We ran DFT (PBEsol) on Sc2In2AlN5 (space group Cm, No. 8) and found that its static dielectric constant ε_0 is 43.4.

When Al2PAs (space group Pm, No. 6) (+1.6% strain along the [010] axis, no transverse cell relaxation) is calculated with DFT (PBE), the static dielectric constant ε_0 is 11.1.